r²SCAN gives a (21̄1̄1)-oriented surface of Cr₂Se₃ (chromium selenide) in P3̄1c an E_surf of 0.75 J/m².

r²SCAN predicts that a (021)-oriented surface of Lu₂Hf₂O₇ (lutetium hafnium oxide) in C2/m has an E_surf of 1.26 J/m².

r²SCAN gives a (111)-oriented surface of Ba₆CeO₈ (barium cerium oxide) in Fm3̄m an E_surf of 0.67 J/m².

r²SCAN gives a (0001)-oriented surface of LiLaTe₂ (lithium lanthanum telluride) in R3̄m (remark: may be polar) an E_surf of 0.62 J/m².

r²SCAN gives a (101̄1)-oriented surface of ThSc₂Co₉ intermetallic in R3̄m an E_surf of 1.87 J/m².

r2SCAN+rVV10 gives a (110)-oriented surface of Lu₃InS₆ (lutetium indium sulfide) in Cmc2₁ an E_surf of 0.67 J/m².

r²SCAN gives a (011̄2)-oriented surface of Li₃Sc₅S₈ (lithium scandium sulfide) in R3̄m an E_surf of 0.56 J/m².

r²SCAN gives a (213̄1)-oriented surface of Ni₂Ga intermetallic in P6₃/mmc (without spin polarization) an E_surf of 1.98 J/m².